Computed values

gas-phase reaction SiBr(CH3)3 → C2H6 + SiBrCH3 by PBE0-D3(BJ) (remark: not checked against measurements) → ΔH_rxn at 298 K 250.9 kJ mol⁻¹, molar reaction entropy at 298 K, 1 bar 162 J/(mol K)
gas-phase dissociative ionization e⁻ + MgH(iPr) → MgH⁺ + iPr + 2 e⁻ by CCSD(T)//ωB97X-D3(BJ) (remark: not checked against measurements) → thermochemical threshold at 0 K 9.15 eV
gas-phase dissociative ionization e⁻ + RuEt(CO) → RuEt⁺ (rearranged) + CO + 2 e⁻ by B2GP-PLYP-D3(BJ)//ωB97X-D3(BJ) (remark: not checked against measurements) → thermochemical threshold at 0 K 9.31 eV
CoH(CO)3···SiHCl2CH2CHCH2 product complex formed by gas-phase ligand exchange between Co(CH2CHCH2)(CO)3 and SiH2Cl2, calculated as a singlet by PBE0-D3(BJ)//ωB97X-D3(BJ) (remark: not checked against measurements) → enthalpy change from the free reactants at 298 K -44.1 kJ mol⁻¹
gas-phase reaction Ru(EtCp)Me(CO)2 + H2 → Ru(EtCp)H(CO)2 + CH4 by transition-state theory on CCSD(T)//PBE0-D3(BJ) (remark: not checked against measurements; oxidative addition wasn't searched) → lg(k′/s⁻¹) at 200 °C and 100 Pa coreactant partial pressure, pseudo-first-order -18.7, lg(k′/s⁻¹) at 300 °C and 100 Pa coreactant partial pressure, pseudo-first-order -14.7, lg(k′/s⁻¹) at 400 °C and 100 Pa coreactant partial pressure, pseudo-first-order -11.8
Si(100)-2×1 slab with the dangling bond of every dimer atom saturated by one H, reaction Si-H* + Si2Cl6 → Si-Cl* + SiH(SiCl3)Cl2 (ligand's swap with surface hydrogen; SiCl3 = trichlorosilyl), simulation cell of area 1.18 nm² by transition-state theory on r2SCAN+rVV10 (remark: not checked against measurements) → common logarithm of the rate coefficient in s⁻¹ for reaction from the adsorbed state at T = 300 °C -0.6, common logarithm of the rate coefficient in s⁻¹ for reaction from the adsorbed state at T = 400 °C 1.4
InGaZnO4 in P2/m, Zn on Ga's site, Ga and Zn ordered in rows, charge +1, spin 1, about Cs symmetry, nucleus: Zn with 4 O at 1.94 to 1.99 Å, 2.47 Å from the atom with the most spin, mean of 2 alike by HSE06 (remark: the isotropic part lacks core polarization) → ⁶⁷Zn HFC tensor eigenvalue of least magnitude -9.70 MHz, principal component of A(⁶⁷Zn) with the second-largest absolute value -13.9 MHz, largest-magnitude principal value of the ⁶⁷Zn hyperfine tensor -14.2 MHz
4H-SiC, B–B complex (B_C–B_C), 4H polytype, charge +1, spin 1/2, on the quasi-cubic site of C and the quasi-cubic site of C, about C1 symmetry, nucleus: B with 4 Si at 1.94 to 2.12 Å, part of the defect and with the most spin by HSE06 (remark: probably depends on the cell's size) → nuclear quadrupole coupling constant of ¹¹B 2.67 MHz, ηQ 0.58, N↑ − N↓ in the atom's Voronoi cell 0.143 electrons, spin-up minus spin-down s occupation in the atom's PAW sphere 0.005 electrons, p-projected spin magnetization within the atom's PAW sphere 0.084 electrons
clean (111) surface of platinum, one impact of a neutral 6.8 eV Xe atom, polar angle of incidence 45°, impact parameters of 1.37 Å and 0.74 Å with respect to two first-layer Pt atoms, surface temperature 0 K, depth counted downward from the top host atom by r2SCAN molecular dynamics (remark: one trajectory, not a mean) → projectile depth after 113.1 fs -2.03 angstrom, projectile depth after 136.5 fs -2.03 angstrom, projectile depth after 191 fs -2.55 angstrom, projectile depth after 243.1 fs -3.18 angstrom, projectile depth after 295.3 fs -3.81 angstrom, projectile depth after 347.7 fs -4.44 angstrom
NbBr* + H* → Nb* + HBr* on the silicon-terminated (10-12) surface of NbSi2 by harmonic transition-state theory on optB88-vdW//rev-vdW-DF2 (remark: the same calculation in rev-vdW-DF2 missed its lab check on barriers; only an estimate, as no saddle converged) → 200 °C forward rate constant per site at unit coverages, log10(k/s⁻¹) -12.8, 300 °C forward rate constant per site at unit coverages, log10(k/s⁻¹) -8.2, 400 °C forward rate constant per site at unit coverages, log10(k/s⁻¹) -4.9
solution-phase reaction NH3 + Ga(OH)2(OGa(OH)2(H2O))(H2O) → Ga(OH)2(NH2)(H2O) + Ga(OH)3(H2O) (H2O solvent), 1 M undissociated species in pure water, implicit solvent only by LC-ωPBE-D3(BJ)/SMD//B3LYP-D4 (remark: checked against only a few measurements) → ΔG at 25 °C -4.3 kJ mol⁻¹
vapor-phase elimination of atomic Cl from ReOCl3 to give ReOCl2 by PBE0-D3(BJ)//ωB97X-D3(BJ) (remark: not checked against measurements) → ΔE_diss(0 K) 3.22 eV
isolated Ti⁰–Se⁰ atom pair, CM-frame energies, classical scattering off the repulsive wall of the lowest electronic state found by scalar-relativistic Hartree-Fock (remark: not checked against measurements) → momentum transfer cross-section σmt at a collision energy of 100 eV 4.02 Å², momentum transfer cross-section σmt at a collision energy of 300 eV 2.40 Å², momentum transfer cross-section σmt at a collision energy of 1000 eV 1.18 Å², momentum transfer cross-section σmt at a collision energy of 3000 eV 0.586 Å²
gas-phase dissociative ionization e⁻ + TeH(tBu) → Te(tBu) + H⁺ + 2 e⁻ by B2GP-PLYP-D3(BJ)//ωB97X-D3(BJ) (remark: not checked against measurements) → thermochemical threshold at 0 K 16.22 eV
SiF4 adsorbed on the hydroxylated anatase TiO2 (001) surface (4.7 terminal OH nm⁻²), molecular adsorption, coverage 0.78 nm⁻² by RPBE-D3//r2SCAN+rVV10 (remark: not checked against measurements; distant slab atoms move, so it may depend on the cell's size; the real surface's reconstruction is left out) → adsorption energy E_ads (negative = exothermic) -0.39 eV
zincblende CdS in F-43m, no. 216, Cd-site W, dopant-favourable growth limit, (Δμ_W, Δμ_Cd) = (0, -0.26) eV with respect to the elements by r2SCAN with HSE06 band edges (remark: an unsure finite-size correction; not checked against measurements) → defect formation energy ΔHD,q (q = +4, EF = EV) -0.69 eV, defect formation energy ΔHD,q (q = +3, EF = EV) -0.59 eV